DFT results

- wurtzite CdSe (P63mc), (10-10) surface, 14.8 Å film: HSEsol theoretical smallest direct gap 1.935 eV; vs lab value: bulk CdSe (P63mc): band gap = 1.7 eV (bulk)
- MgCd₃Zn₂S₆ (P3m1): HSE06@PBE theoretical widest gap near the Fermi level 2.399 eV, theoretical gap between filled and empty levels 2.399 eV
- NbPt₂Al₃ (Pmc2₁): GGA-PBE lowest optical phonon at the zone centre (negative if imaginary) 37.82 cm⁻¹
- TiMoN (I41md), (110) surface, 4.4 Å film: GGA-PBEsol work function 3.7 eV
- AlN, isolated sheet: r²SCAN ionization energy 5.6 eV
- reidite (ZrSiO4) (I41/a), (001) surface, 5.2 Å film: GGA-PBE (remark: doubtful: it includes the strain energy of another functional's geometry) surface energy 0.8 J/m²
- Cr2Tl (I4/mmm): GGA-PBE density of states within about 0.4 eV of the Fermi level 0.934 states/eV per atom
- WSiC₂ (P3m1), neutral W-on-Si antisite defect (site 1 of 2), 32-atom supercell, elemental reference states: PET-OMAD-S (machine-learned potential) formation energy 2.3 eV